Calculated properties

| compound | space group | system | functional | result |
|---|---|---|---|---|
| MoWTa | I4mm, #107 | - | PBEsol | basal-plane ρλ 8.839 10⁻¹⁶ Ω m²; ρ0 × λ (∥ c) 10.51 10⁻¹⁶ Ω m² |
| Al₂Mo | P4/mmm, #123 | - | r2SCAN | basal-plane ρλ 15.02 10⁻¹⁶ Ω m²; ρ0 × λ (∥ c) 17.49 10⁻¹⁶ Ω m² |
| rock-salt ZrN | Fm-3m, #225 | under biaxial strain of +3.6% in the (001) plane, other dimensions fixed | PBE | basal-plane ρλ 7.311 10⁻¹⁶ Ω m²; ρ0 × λ (∥ c) 6.757 10⁻¹⁶ Ω m²; total energy per atom referenced to zero strain 53.34 meV/atom; mean in-plane normal stress in the tension-positive convention 17.90 GPa |
| B2 ScAg | Pm-3m | +3% uniaxial strain along [001] | PBE | basal-plane ρλ 10.92 10⁻¹⁶ Ω m²; ρ0 × λ (∥ c) 9.659 10⁻¹⁶ Ω m²; total energy per atom referenced to zero strain 1.192 meV/atom; applied uniaxial stress (σ > 0 for tension) 0.985 GPa |
| body-centered cubic W | - | under biaxial strain of -3% in the (001) plane, other dimensions fixed | PBEsol | basal-plane ρλ 6.780 10⁻¹⁶ Ω m²; ρ0 × λ (∥ c) 7.082 10⁻¹⁶ Ω m²; total energy per atom referenced to zero strain 72.53 meV/atom; mean in-plane normal stress in the tension-positive convention -26.76 GPa |
| W2Mo | P-3m1 | - | r2SCAN | basal-plane ρλ 7.843 10⁻¹⁶ Ω m²; ρ0 × λ (∥ c) 7.660 10⁻¹⁶ Ω m² |
| NiAs-type NiSb | - | ε_[0001] = -3%, uniaxial | PBEsol | basal-plane ρλ 8.273 10⁻¹⁶ Ω m²; ρ0 × λ (∥ c) 10.73 10⁻¹⁶ Ω m²; total energy per atom referenced to zero strain 7.459 meV/atom; applied uniaxial stress (σ > 0 for tension) -4.731 GPa |
| face-centered cubic Al | - | ε_[001] = +1%, uniaxial | r2SCAN | basal-plane ρλ 5.429 10⁻¹⁶ Ω m²; ρ0 × λ (∥ c) 5.289 10⁻¹⁶ Ω m²; total energy per atom referenced to zero strain 0.772 meV/atom; applied uniaxial stress (σ > 0 for tension) 1.113 GPa |
| PdCd | P-6m2, #187 | - | r2SCAN | basal-plane ρλ 9.770 10⁻¹⁶ Ω m²; ρ0 × λ (∥ c) 11.39 10⁻¹⁶ Ω m² |
| Mo | Im-3m, #229 | (001) plane strained biaxially by +1.6% | PBEsol | basal-plane ρλ 6.132 10⁻¹⁶ Ω m²; ρ0 × λ (∥ c) 5.904 10⁻¹⁶ Ω m²; total energy per atom referenced to zero strain 13.60 meV/atom; mean in-plane normal stress in the tension-positive convention 8.344 GPa |
| Nb₂TaTi | P4mm, #99 | - | r2SCAN | basal-plane ρλ 4.685 10⁻¹⁶ Ω m²; ρ0 × λ (∥ c) 6.210 10⁻¹⁶ Ω m² |
| hexagonal close-packed Ti | - | under biaxial strain of +1.6% in the (0001) plane, other dimensions fixed | r2SCAN | basal-plane ρλ 12.87 10⁻¹⁶ Ω m²; ρ0 × λ (∥ c) 11.04 10⁻¹⁶ Ω m²; total energy per atom referenced to zero strain 7.506 meV/atom; mean in-plane normal stress in the tension-positive convention 4.182 GPa |
| AlB2-type ScB₂ | P6/mmm, #191 | - | r2SCAN | basal-plane ρλ 9.986 10⁻¹⁶ Ω m²; ρ0 × λ (∥ c) 12.19 10⁻¹⁶ Ω m² |
| hexagonal MgB₂ | - | at a pressure of 10 GPa | r2SCAN | basal-plane ρλ 8.311 10⁻¹⁶ Ω m²; ρ0 × λ (∥ c) 10.25 10⁻¹⁶ Ω m² |
| SnSb | I4mm, #107 | - | PBE | basal-plane ρλ 9.802 10⁻¹⁶ Ω m²; ρ0 × λ (∥ c) 61.44 10⁻¹⁶ Ω m² |
| fcc Ir | Fm-3m | -1.5% biaxial strain in the (001) plane | optB86b-vdW | basal-plane ρλ 3.751 10⁻¹⁶ Ω m²; ρ0 × λ (∥ c) 3.477 10⁻¹⁶ Ω m²; total energy per atom referenced to zero strain 14.33 meV/atom; mean in-plane normal stress in the tension-positive convention -10.81 GPa |
| Zr2Ag | I4/mmm | -0.75% biaxial strain in the (001) plane | PBEsol | basal-plane ρλ 14.19 10⁻¹⁶ Ω m²; ρ0 × λ (∥ c) 12.10 10⁻¹⁶ Ω m²; total energy per atom referenced to zero strain 0.643 meV/atom; mean in-plane normal stress in the tension-positive convention -0.451 GPa |
| fcc La | Fm-3m | -1% biaxial strain in the (001) plane | PBEsol | basal-plane ρλ 6.773 10⁻¹⁶ Ω m²; ρ0 × λ (∥ c) 6.821 10⁻¹⁶ Ω m²; total energy per atom referenced to zero strain 1.103 meV/atom; mean in-plane normal stress in the tension-positive convention -0.626 GPa |
| CuRuTi₂ | P4mm, #99 | - | PBEsol | basal-plane ρλ 10.45 10⁻¹⁶ Ω m²; ρ0 × λ (∥ c) 8.627 10⁻¹⁶ Ω m²; νH 0.315; aggregate compressional wave velocity VP 5.880 km s⁻¹; transverse sound velocity vt of the polycrystalline aggregate 3.058 km s⁻¹; elastic Debye temperature θD 422.0 K |
| NaCl-type LaS | - | under biaxial strain of -2.4% in the (001) plane, other dimensions fixed | PBEsol | basal-plane ρλ 10.48 10⁻¹⁶ Ω m²; ρ0 × λ (∥ c) 11.34 10⁻¹⁶ Ω m²; total energy per atom referenced to zero strain 23.75 meV/atom; mean in-plane normal stress in the tension-positive convention -6.952 GPa |
| RhCu | P3m1 | - | PBE | basal-plane ρλ 6.625 10⁻¹⁶ Ω m²; ρ0 × λ (∥ c) 8.699 10⁻¹⁶ Ω m² |
| AgRu | R-3m, #166 | - | r2SCAN | basal-plane ρλ 4.664 10⁻¹⁶ Ω m²; ρ0 × λ (∥ c) 6.504 10⁻¹⁶ Ω m² |
| Nb₂W₃ | I4/mmm, #139 | - | r2SCAN | basal-plane ρλ 8.008 10⁻¹⁶ Ω m²; ρ0 × λ (∥ c) 10.32 10⁻¹⁶ Ω m²; νH 0.321; aggregate compressional wave velocity VP 5.165 km s⁻¹; transverse sound velocity vt of the polycrystalline aggregate 2.651 km s⁻¹; elastic Debye temperature θD 346.5 K |
| AlRu₂Ti₃ | P4/mmm, #123 | - | PBEsol | basal-plane ρλ 17.34 10⁻¹⁶ Ω m²; ρ0 × λ (∥ c) 18.98 10⁻¹⁶ Ω m²; νH 0.305; aggregate compressional wave velocity VP 6.357 km s⁻¹; transverse sound velocity vt of the polycrystalline aggregate 3.369 km s⁻¹; elastic Debye temperature θD 458.3 K |
| TiAgIrRu | P3m1, #156 | - | PBEsol | basal-plane ρλ 6.560 10⁻¹⁶ Ω m²; ρ0 × λ (∥ c) 13.53 10⁻¹⁶ Ω m² |
| MoCoNiCu | I-4m2 | - | r2SCAN | basal-plane ρλ 6.917 10⁻¹⁶ Ω m²; ρ0 × λ (∥ c) 34.97 10⁻¹⁶ Ω m² |
| D022 Al₃Ta | - | - | PBEsol | basal-plane ρλ 56.78 10⁻¹⁶ Ω m²; ρ0 × λ (∥ c) 39.76 10⁻¹⁶ Ω m² |
| tetragonal LaC₂ | - | at a pressure of 8 GPa | PBEsol | basal-plane ρλ 13.22 10⁻¹⁶ Ω m²; ρ0 × λ (∥ c) 9.278 10⁻¹⁶ Ω m² |
| Cu₂PtNi | I4/mmm, #139 | - | r2SCAN | basal-plane ρλ 6.566 10⁻¹⁶ Ω m²; ρ0 × λ (∥ c) 10.05 10⁻¹⁶ Ω m²; νH 0.371; aggregate compressional wave velocity VP 4.664 km s⁻¹; transverse sound velocity vt of the polycrystalline aggregate 2.110 km s⁻¹; elastic Debye temperature θD 307.3 K |
| L12 MgAg3 | Pm-3m | -2.4% biaxial strain in the (001) plane | PBEsol | basal-plane ρλ 8.679 10⁻¹⁶ Ω m²; ρ0 × λ (∥ c) 8.031 10⁻¹⁶ Ω m²; mean in-plane normal stress in the tension-positive convention -2.026 GPa |
| CsCl-type AlRu | - | (001) plane strained biaxially by +2.4% | PBEsol | basal-plane ρλ 5.861 10⁻¹⁶ Ω m²; ρ0 × λ (∥ c) 5.264 10⁻¹⁶ Ω m²; mean in-plane normal stress in the tension-positive convention 7.517 GPa |
| hexagonal close-packed Mg | - | (0001) plane strained biaxially by -3% | r2SCAN | basal-plane ρλ 11.45 10⁻¹⁶ Ω m²; ρ0 × λ (∥ c) 8.943 10⁻¹⁶ Ω m²; mean in-plane normal stress in the tension-positive convention -2.353 GPa |